First-principles data

Eu(OH)2 (space group P-3m1); r2SCAN; density ρ: 4.89 g/cm3; energy relative to competing phases: 19 meV per atom; cohesive energy E_c: 4.41 eV atom⁻¹; DOS at the Fermi level: 0.32 per eV per atom
NaLiIn2Po4 (space group I-4); r2SCAN+rVV10; density ρ: 5.93 g/cm3; energy relative to competing phases: 42 meV per atom; cohesive energy E_c: 2.73 eV atom⁻¹
Cs2Hg3F6 (space group I4/mmm); r2SCAN; density ρ: 6.32 g/cm3; energy relative to competing phases: 214 meV per atom; cohesive energy E_c: 2.54 eV atom⁻¹
LaZnGa (space group P63/mmc); r2SCAN; density ρ: 6.47 g/cm3; energy relative to competing phases: 24 meV per atom; cohesive energy E_c: 3.35 eV atom⁻¹; DOS at the Fermi level: 0.39 per eV per atom
TiNiB2 (space group Pnma); PBE; density ρ: 5.74 g/cm3; energy relative to competing phases: 118 meV per atom; cohesive energy E_c: 6.35 eV atom⁻¹; DOS at the Fermi level: 0.50 per eV per atom
ReP2O7 (space group P21); r2SCAN; density ρ: 4.49 g/cm3; energy relative to competing phases: -62 meV per atom; cohesive energy E_c: 5.50 eV atom⁻¹
Th3Sn (space group Pm-3m); r2SCAN; density ρ: 11.22 g/cm3; cohesive energy E_c: 5.61 eV atom⁻¹; DOS at the Fermi level: 1.19 per eV per atom
Na3InCl6 (space group P63/mcm); r2SCAN+rVV10; density ρ: 2.43 g/cm3; cohesive energy E_c: 3.25 eV atom⁻¹